Computed values

At the r²SCAN level, In-site Pd in corundum-type indium(III) oxide (on 1 of 12 sublattice sites) shows a substitution energy E_sub of 4.32 eV. At the PET-MAD-S 1.6 (machine-learned potential) level, In-site Ge in ordered In0.5Al0.5P in I-42d, #122 (on 1 of 8 sublattice sites) shows a substitution energy E_sub of 1.05 eV. According to MACE-MPA-0 (machine-learned potential), Mn substituting for Ru in Ta2CrRu in Fm-3m (1 in 8) has a substitution energy E_sub of 0.19 eV. According to r²SCAN, Pb substituting for In (site 3 of 3) in In3N2P in Cmc21 (1 in 12) has a substitution energy E_sub of 1.64 eV. At the GGA-PBEsol level, Cu substituting for Ge in Sc2CoAl4Ge2 in I4/mmm (1 in 8) shows a substitution energy E_sub of 1.15 eV. According to r2SCAN+SOC, Mg-site Cd in Y3Mg4Sr in P4/mmm, #123 (on 1 of 16 sublattice sites) (remark: doubtful: it includes the strain energy of another functional's geometry) has a substitution energy E_sub of -0.61 eV. At the PET-OMAD-S (machine-learned potential) level, Ga-site Si (site 3 of 6) in Ga6PAs5 in Pm, #6 (on 1 of 12 sublattice sites) shows a substitution energy E_sub of 0.82 eV. According to optB88-vdW, vanadium-site Nb (site 2 of 8) in CoIrV2Ge2 in Pm, #6 (on 1 of 16 sublattice sites) (remark: doubtful: it includes the strain energy of another functional's geometry) has a substitution energy E_sub of -0.21 eV. At the GGA-PBEsol level, O-site S (3-fold site) in SnBi12O20 in I23, #197 (on 1 of 20 sublattice sites) shows a substitution energy E_sub of 1.79 eV. According to MACE-MPA-0 (machine-learned potential), Hf substituting for Zr in ZrNb3C3 in R3m (1 in 4) has a substitution energy E_sub of -0.12 eV. At the r2SCAN+rVV10 level, Si-site In in TiSiC2 in P63mc, #186 (on 1 of 8 sublattice sites) (remark: doubtful: it includes the strain energy of another functional's geometry) shows a substitution energy E_sub of 3.28 eV. According to HSE, Au substituting for Nb (5-fold site) in Ba2Nb5O9 in P4/mmm (1 in 10) has a substitution energy E_sub of 4.44 eV.